Formula  Space group  Case  Theory  Remark  Result
Mn$_3$CoSn$_4$  P4/mmm  -  LDA  -  DOS near E$_F$ (about ±0.2 eV) 0.762 states/eV per atom; DOS spin polarization near E$_F$ -20.90 %; maximum local spin moment 3.434 Bohr magnetons
Nb$_3$W$_5$  Im$\bar{3}$m  -  TM  -  DOS near E$_F$ (about ±0.2 eV) 0.479 states/eV per atom
Fe$_5$Ir  Amm2  -  optB86b-vdW  -  DOS near E$_F$ (about ±0.2 eV) 1.262 states/eV per atom
Pt$_4$Pd$_4$Ga  I4/mmm  in the Pt$_4$Ni$_4$Ga lattice  GGA-PBEsol  -  DOS near E$_F$ (about ±0.2 eV) 0.810 states/eV per atom; G$_{VRH}$ 121.2 GPa; Young's modulus E in the Hill approximation 333.6 GPa; elastic stiffness constant C$_{11}$ 666.8 GPa; elastic stiffness constant C$_{12}$ 282.0 GPa; elastic stiffness constant C$_{13}$ 399.9 GPa
CrFeH  Pmma  biaxially strained by +0.75% in the (100) plane  rVV10  -  DOS near E$_F$ (about ±0.2 eV) 0.789 states/eV per atom
Zr$_4$P$_3$O  Cmmm  shear strain of +1.2% between the [001] and [010] directions  r²SCAN  -  DOS near E$_F$ (about ±0.2 eV) 0.520 states/eV per atom; ΔE vs. the undeformed cell 0.404 meV/atom; shear stress σ$_s$ 0.637 GPa
YNiCu  Pmma  +1% biaxial strain in the (100) plane  GGA-PBEsol  -  DOS near E$_F$ (about ±0.2 eV) 0.635 states/eV per atom; ΔE vs. the undeformed cell 0.689 meV/atom; average in-plane normal stress (+ tensile, − compressive) 0.832 GPa
AgSnBi2Te4  P2/m  at 2 GPa  r²SCAN  doubtful  DOS near E$_F$ (about ±0.2 eV) 0.555 states/eV per atom